Computed values

the gas-phase reaction SiBr3N(CH3)2 → SiBr3NCH3 + CH3 was studied in PBE0-D3(BJ), where its molar enthalpy of reaction at 298 K equals 352.1 kJ/mol and its entropy change on reaction at a temperature of 298 K and a pressure of 1 bar equals 183 J/(mol K).
Within PBEsol, the Hf adatom on (101)-oriented D022 Al3Hf with an outermost layer of Al (without reconstruction, thermodynamically most stable termination) (remark: the same calculation in r2SCAN missed its lab check on pure metals' adatoms; its lowest form is Hf on Al's site plus Al adatom; a lower path may exist) is found to have a migration energy Em for motion across [010] of 1.47 eV, an activation energy for diffusion perpendicular to [010] (formation + migration), stoichiometric crystal at 300 °C of 3.00 eV and an ETS − E(unreconstructed defect) for migration across [010] of 0.91 eV.